Computed values

Q: What does r2SCAN+rVV10 with HSE06 band edges give for a CrGeTe3(0001) (R-3)/La2O3(0001) (P-3m1) stack (remark: this method missed its lab check)?
A: The conduction band offset (CrGeTe3 relative to La2O3) is -3.53 eV.

Q: What does HSE06 give for hexagonal Cs6AlS4 (P6_3mc)?
A: The calculated minimum vertical gap between the valence and conduction bands is 1.05 eV.

Task: estimate the r2SCAN+U result for triclinic MgW4O12 (P1).
Answer: one-dimensional r.m.s. amplitude of vibration of magnesium atoms at 0 K 0.056 Å, one-dimensional r.m.s. amplitude of vibration of tungsten atoms at 0 K 0.026 Å and one-dimensional r.m.s. amplitude of vibration of oxygen atoms at 0 K 0.055 Å

Task: estimate the DD-RSH-CAM result for a tellurium atom occupying an antimony lattice site (Te_Sb) in monoclinic Sr2Sb2O2Se3 (C2/m) (remark: By its imaginary polar vibration the perfect crystal would distort at 0 K, and these numbers are for the undistorted form).
Answer: (+/-) transition level above the valence band 0.46 eV and (+/-) transition level below the conduction band 0.77 eV

Q: What does r²SCAN give for tetragonal AgCu2MnSe4 (I-42m)?
A: The one-dimensional r.m.s. amplitude of vibration of silver atoms at 0 K is 0.055 Å, the one-dimensional r.m.s. amplitude of vibration of copper atoms at 0 K is 0.055 Å, the one-dimensional r.m.s. amplitude of vibration of manganese atoms at 0 K is 0.051 Å and the one-dimensional r.m.s. amplitude of vibration of selenium atoms at 0 K is 0.049 Å.

Task: estimate the r2SCAN+U result for CuNi2TeO6 (P1).
Answer: one-dimensional r.m.s. amplitude of vibration of copper atoms at 0 K 0.040 Å, one-dimensional r.m.s. amplitude of vibration of nickel atoms at 0 K 0.039 Å, one-dimensional r.m.s. amplitude of vibration of tellurium atoms at 0 K 0.028 Å and one-dimensional r.m.s. amplitude of vibration of oxygen atoms at 0 K 0.053 Å

Q: What does r2SCAN+rVV10 give for monoclinic Sr2IrP (P2_1/m)?
A: The Ir-site Vzz is -53.0 ×10²¹ V/m², the (Vxx − Vyy)/Vzz at the Ir site is 0.10, the Ir quadrupolar coupling constant CQ (absolute value) is 1047 MHz and the highest nuclear quadrupole resonance frequency of iridium is 524 MHz.

Q: What does r2SCAN+rVV10 give for orthorhombic CsPrHgSe3 (Cmcm)?
A: The Hg quadrupolar coupling constant CQ (absolute value) is 180 MHz and the highest nuclear quadrupole resonance frequency of mercury is 90.9 MHz.

Q: What does r2SCAN+rVV10 give for monoclinic ZnInGaTe2Se2 (C2)?
A: The one-dimensional r.m.s. amplitude of vibration of zinc atoms at 298 K is 0.124 Å, the one-dimensional r.m.s. amplitude of vibration of indium atoms at 298 K is 0.115 Å, the one-dimensional r.m.s. amplitude of vibration of gallium atoms at 298 K is 0.115 Å, the one-dimensional r.m.s. amplitude of vibration of tellurium atoms at 298 K is 0.110 Å and the one-dimensional r.m.s. amplitude of vibration of selenium atoms at 298 K is 0.113 Å.

Q: What does r2SCAN with HSE06 band edges give for interstitial Zn in LiNbO3-type ZnSnO3 (R3c) (in the growth that favours it most) (remark: further charges may be stable)?
A: The charge-state +1 formation energy (EF at the VB maximum) is -0.82 eV.

Q: What does HSE06+SOC give for electrons in YIrGe2 (Immm)?
A: The Seebeck coefficient (1e+21 cm⁻³ doping, 300 K) is -5 μV/K.

Task: estimate the GW (G₀W₀@r2SCAN) result for half-Heusler TbNiSb (remark: 4f levels left out).
Answer: calculated minimum vertical gap between the valence and conduction bands 1.45 eV, bandgap calculated with spin–orbit coupling (SOC) 0.57 eV and calculated minimum direct band gap with spin-orbit coupling 1.37 eV

Q: What does HSE06+SOC give for negative charge carriers (e⁻) in monoclinic Bi3AsSe3 (P2_1/m)?
A: The largest ratio of power factor to scattering time at 300 K is 11 ×10¹⁰ W/(m K² s).

Task: estimate the r²SCAN result for the 193Ir Mössbauer spectrum of Co4Rh3Ir2 (C2/m).
Answer: quadrupole splitting ΔEQ of Ir 0.74 mm/s, Ir-site Vzz 4.78 ×10²¹ V/m² and (Vxx − Vyy)/Vzz at the Ir site 0.19

Q: What does r²SCAN give for PtSiS (Pca21)?
A: The polaron-renormalized hole effective mass is 0.49 m_e.

Q: What does r²SCAN give for ScMgAuSn (Pmmm)?
A: The Au-site Vzz is 7.87 ×10²¹ V/m², the (Vxx − Vyy)/Vzz at the Au site is 0.05, the Au quadrupolar coupling constant CQ (absolute value) is 104 MHz and the highest nuclear quadrupole resonance frequency of gold is 52.0 MHz.